formula, symmetry, functional, result
Tl3CmS3, P21/m, r2SCAN+rVV10, mean Bader basin volume (Tl) 34.0 Å³; mean Bader basin volume (Cm) 19.3 Å³; mean Bader basin volume (S) 27.5 Å³
orthorhombic Bi2HgBa2, "Cmc2_1, no. 36", r2SCAN+rVV10, mean Bader basin volume (Ba) 31.2 Å³; mean Bader basin volume (Hg) 32.1 Å³; mean Bader basin volume (Bi) 50.4 Å³
orthorhombic Pt2B, "Fddd, no. 70", r2SCAN, mean Bader basin volume (Pt) 16.7 Å³; mean Bader basin volume (B) 6.0 Å³
C4H6I2S3, P21/c, r2SCAN+rVV10, mean Bader basin volume (C) 9.3 Å³; mean Bader basin volume (H) 6.3 Å³; mean Bader basin volume (S) 25.4 Å³; mean Bader basin volume (I) 44.8 Å³
triclinic C24H24Cl2N8O4Pt, "P-1, no. 2", r2SCAN+rVV10, mean Bader basin volume (Pt) 19.6 Å³; mean Bader basin volume (C) 9.5 Å³; mean Bader basin volume (O) 17.8 Å³; mean Bader basin volume (N) 14.4 Å³; mean Bader basin volume (H) 4.6 Å³; mean Bader basin volume (Cl) 35.5 Å³
Rh2Cm5O12, C2/m, r2SCAN, mean Bader basin volume (Rh) 10.7 Å³; mean Bader basin volume (Cm) 17.0 Å³; mean Bader basin volume (O) 13.2 Å³
triclinic C26H30Cl2F2N4O2Pd, "P-1, no. 2", r2SCAN+rVV10, mean Bader basin volume (F) 16.0 Å³
tetragonal Be12Pd, "I4/mmm, no. 139", r2SCAN, mean Bader basin volume (Pd) 19.4 Å³; mean Bader basin volume (Be) 3.5 Å³
orthorhombic FeMn2B2, "Cmmm, no. 65", r2SCAN, mean Bader basin volume (Mn) 9.4 Å³; mean Bader basin volume (Fe) 11.4 Å³; mean Bader basin volume (B) 7.6 Å³
C7H5AgN2, P21/c, r2SCAN+rVV10, mean Bader basin volume (Ag) 25.1 Å³; mean Bader basin volume (C) 9.5 Å³; mean Bader basin volume (N) 13.1 Å³; mean Bader basin volume (H) 6.1 Å³
V2Pt, Fmmm, r2SCAN, mean Bader basin volume (V) 12.0 Å³; mean Bader basin volume (Pt) 18.2 Å³
CaCuP2O7, P-1, r2SCAN+U, mean Bader basin volume (Ca) 12.1 Å³; mean Bader basin volume (Cu) 9.8 Å³; mean Bader basin volume (P) 2.8 Å³; mean Bader basin volume (O) 14.4 Å³
NaMn2VF8, Cmmm, r2SCAN+U, mean Bader basin volume (Na) 7.9 Å³; mean Bader basin volume (Mn) 10.2 Å³; mean Bader basin volume (V) 7.9 Å³; mean Bader basin volume (F) 14.9 Å³
monoclinic SnHfNa2Te4, "P2/m, no. 10", r2SCAN+rVV10, mean Bader basin volume (Na) 10.2 Å³; mean Bader basin volume (Hf) 15.7 Å³; mean Bader basin volume (Sn) 23.9 Å³; mean Bader basin volume (Te) 45.0 Å³
CoPdCu, P4/nmm, r2SCAN, mean Bader basin volume (Co) 10.8 Å³; mean Bader basin volume (Pd) 15.8 Å³; mean Bader basin volume (Cu) 11.2 Å³
monoclinic ScBiAg2Se4, "P2/m, no. 10", r2SCAN, mean Bader basin volume (Ag) 19.8 Å³; mean Bader basin volume (Bi) 22.7 Å³; mean Bader basin volume (Sc) 11.3 Å³; mean Bader basin volume (Se) 28.6 Å³
orthorhombic GaScLa, "Pnma, no. 62", r2SCAN, mean Bader basin volume (La) 27.5 Å³; mean Bader basin volume (Sc) 15.0 Å³; mean Bader basin volume (Ga) 35.9 Å³
orthorhombic In4Br3F, "Pmn2_1, no. 31", r2SCAN+rVV10, mean Bader basin volume (In) 27.9 Å³; mean Bader basin volume (Br) 36.0 Å³; mean Bader basin volume (F) 14.4 Å³
tetragonal NiHf4Ge, "I422, no. 97", r2SCAN, mean Bader basin volume (Hf) 18.1 Å³; mean Bader basin volume (Ni) 18.0 Å³; mean Bader basin volume (Ge) 21.2 Å³
monoclinic Na5TeO6, "C2/m, no. 12", r2SCAN, mean Bader basin volume (Na) 8.2 Å³; mean Bader basin volume (Te) 8.6 Å³; mean Bader basin volume (O) 16.5 Å³
rhombohedral AlRu4Zr3, "R-3m, no. 166", r2SCAN, mean Bader basin volume (Zr) 12.5 Å³; mean Bader basin volume (Ru) 21.2 Å³; mean Bader basin volume (Al) 8.3 Å³
cubic Zn6Ir, "Fm-3m, no. 225", r2SCAN, mean Bader basin volume (Ir) 20.0 Å³; mean Bader basin volume (Zn) 14.1 Å³
hexagonal Ti3Hf4, "P6_3/m, no. 176", r2SCAN, mean Bader basin volume (Hf) 23.4 Å³; mean Bader basin volume (Ti) 16.0 Å³
C16H14Cl2N2O2, P-1, r2SCAN+rVV10, mean Bader basin volume (C) 9.6 Å³; mean Bader basin volume (H) 5.3 Å³; mean Bader basin volume (O) 16.7 Å³; mean Bader basin volume (N) 12.0 Å³; mean Bader basin volume (Cl) 30.1 Å³
NaYGe2O6, C2/c, r2SCAN, mean Bader basin volume (Na) 9.1 Å³; mean Bader basin volume (Y) 12.4 Å³; mean Bader basin volume (Ge) 7.9 Å³; mean Bader basin volume (O) 16.5 Å³
SnBr4·5H2O, C2/c, r2SCAN+rVV10, mean Bader basin volume (Sn) 13.1 Å³; mean Bader basin volume (O) 16.8 Å³; mean Bader basin volume (H) 1.9 Å³; mean Bader basin volume (Br) 37.8 Å³
MgScS2, R-3m, r2SCAN, mean Bader basin volume (Mg) 5.5 Å³; mean Bader basin volume (Sc) 11.0 Å³; mean Bader basin volume (S) 27.1 Å³
cubic AlMgYCa, "F-43m, no. 216", r2SCAN, mean Bader basin volume (Ca) 15.2 Å³; mean Bader basin volume (Y) 21.8 Å³; mean Bader basin volume (Mg) 23.8 Å³; mean Bader basin volume (Al) 43.9 Å³
trigonal Pt2PdMg6, "P-3m1, no. 164", r2SCAN, mean Bader basin volume (Mg) 6.4 Å³; mean Bader basin volume (Pd) 27.3 Å³; mean Bader basin volume (Pt) 44.2 Å³
La5CuPb3, P63/mcm, r2SCAN, mean Bader basin volume (La) 26.6 Å³; mean Bader basin volume (Cu) 25.4 Å³; mean Bader basin volume (Pb) 44.0 Å³
KTcCl3, C2/c, r2SCAN+rVV10, mean Bader basin volume (K) 21.1 Å³; mean Bader basin volume (Tc) 15.0 Å³; mean Bader basin volume (Cl) 28.9 Å³
LiNbO3-type zinc metatitanate, -, r2SCAN, mean Bader basin volume (Zn) 8.9 Å³; mean Bader basin volume (Ti) 7.0 Å³; mean Bader basin volume (O) 11.8 Å³